DFT results

According to DFT (r2SCAN), a Ta-on-Ti substitution (Ta_Ti) (site 2 of 2) in Zr₂Ti₃VC₆ (P4/mmm) (1 in 12) has a substitution energy of -0.09 eV.

At the MACE-MPA-0 (machine-learned potential) level, a Cu-on-Pt substitution (Cu_Pt) in V₇Pt (Im-3m) (1 in 4) shows a substitution energy of 1.85 eV.

At the DFT (r2SCAN) level, a Cd-on-Al substitution (Cd_Al) in TaIrCoAl (R3m) (1 in 8) shows a substitution energy of 2.32 eV.

At the vdW-DF level, F substituting for P in chalcopyrite CdGeP2 (I-42d) (1 in 16) (remark: doubtful: it includes the strain energy of another functional's geometry) shows a substitution energy of -1.74 eV.

At the SevenNet-0 (machine-learned potential) level, an Al-on-Si substitution (Al_Si) in NpNi₂Si₂ (I4/mmm) (1 in 16) shows a substitution energy of 0.43 eV.

At the PET-OMat-S (machine-learned potential) level, Cl substituting for S in CaCu2GeS4 (I-42m) (1 in 16) shows a substitution energy of 0.06 eV.

According to hybrid DFT (HSE06), a La-on-Y substitution (La_Y) in Y₂PtCu₄Ga₃ (P-4m2) (1 in 8) (remark: doubtful: the cells may differ in a second way, such as a distortion that only some of them made, so their differences needn't come from the stated change) has a substitution energy of -0.04 eV.

According to hybrid DFT (HSE06), an Au-on-Zn substitution (Au_Zn) in beta-NaFeO2-type ZnGeN₂ (1 in 8) (remark: doubtful: it includes the strain energy of another functional's geometry) has a substitution energy of 4.57 eV.

According to PET-OMat-S (machine-learned potential), an Ir-on-Co substitution (Ir_Co) (site 3 of 3) in Fe₆Co₅Pd (P-3m1) (1 in 15) has a substitution energy of 0.09 eV.

At the hybrid DFT (HSE06) level, an As-on-P substitution (As_P) (site 2 of 3) in La₂Pd₃AuP₄ (C222) (1 in 12) (remark: doubtful: it includes the strain energy of another functional's geometry) shows a substitution energy of 0.16 eV.

According to DFT (r2SCAN), a Mg-on-In substitution (Mg_In) (site 1 of 6) in In₆N₃PAs₂ (P3m1) (1 in 18) has a substitution energy of -0.57 eV.

According to r2SCAN+rVV10, a Mg-on-Ga substitution (Mg_Ga) (site 1 of 2) in InGa₂Al₂Sb₅ (Cm) (1 in 6) (remark: doubtful) has a substitution energy of 0.13 eV.